{"compound": "ZnNpF6", "space_group": "Fm-3m, No. 225", "method": "r2SCAN shifted to the HSE06 gap", "refractive index at long wavelengths": 1.45, "electronic permittivity": 2.10, "refractive index at 589 nm": 1.46, "Abbe number": 63, "onset of direct absorption at 1 per μm [eV]": 6.65, "calculated onset above band gap [eV]": 2.43}
{"compound": "Zr6RuPd", "space_group": "I4/mmm", "method": "r²SCAN", "plasma frequency [eV]": 3.84, "rms Fermi velocity [×10⁵ m/s]": 3.40, "resistivity times mean free path [×10⁻¹⁶ Ω m²]": 12.2, "lowest plasma frequency [eV]": 3.43, "highest plasma frequency [eV]": 4.03, "resistivity times mean free path along best axis [×10⁻¹⁶ Ω m²]": 11.0}
{"compound": "Ag2NiV2Te6", "space_group": "P-1, No. 2", "method": "r2SCAN+rVV10", "states at the Fermi level [per eV per atom]": 0.21}
{"compound": "Cs3P7", "space_group": "P41, No. 76", "method": "r2SCAN+rVV10", "mean electron mass [electron masses]": 1.50}
{"compound": "HfCrAl6", "space_group": "P4/mmm", "method": "r²SCAN", "mean Bader basin volume (Hf) [Å³]": 17.1, "mean Bader basin volume (Cr) [Å³]": 15.0, "mean Bader basin volume (Al) [Å³]": 15.8}
{"compound": "Ti4SnC2", "space_group": "R-3m", "method": "r²SCAN", "mean Bader basin volume (Ti) [Å³]": 11.6, "mean Bader basin volume (Sn) [Å³]": 25.8, "mean Bader basin volume (C) [Å³]": 13.7}
{"compound": "Ca5Zn4Ge", "space_group": "P4/mmm, No. 123", "method": "r²SCAN", "electrons per atom (filled shells, Zn 3d)": 10, "band centre from the Fermi level (filled shells, Zn 3d) [eV]": -7.18, "electrons per atom (filled shells, Ge 4s)": 1.8, "band centre from the Fermi level (filled shells, Ge 4s) [eV]": -8.10, "electrons per atom (filled shells, Ge 4p)": 3.7, "band centre from the Fermi level (filled shells, Ge 4p) [eV]": -1.86}
{"compound": "Sr2SnO4", "space_group": "Pbam, No. 55", "method": "r2SCAN shifted to the HSE06 gap", "refractive index at 589 nm (along a)": 1.91, "refractive index at 589 nm (along b)": 1.89, "refractive index at 589 nm (along c)": 1.93}
{"compound": "Eu2W3O12", "space_group": "C2/c, No. 15", "method": "r²SCAN", "net moment [μB per atom]": 0.71}
{"compound": "ScAuAl2", "space_group": "Cmcm, No. 63", "method": "r²SCAN", "states at the Fermi level per eV per atom of its element (Sc 3d)": 1.04, "states at the Fermi level per eV per atom of its element (Au 5d)": 0.084, "states at the Fermi level per eV per atom of its element (Al 3p)": 0.24}
{"compound": "La4Pt5Au2", "space_group": "P2/m", "method": "r²SCAN", "states at the Fermi level [per eV per atom]": 0.42}
{"compound": "C13H13ClN4O", "space_group": "P-1", "method": "r2SCAN+rVV10", "calculated least direct gap [eV]": 2.80}